When RbTaF6 [Fm-3m] is calculated with DFT-r2SCAN (remark: doubtful), the average electron effective mass is 8.49 m_e.
When HfGeO4 [C2/m] is calculated with DFT-r2SCAN, the average electron effective mass is 0.48 m_e.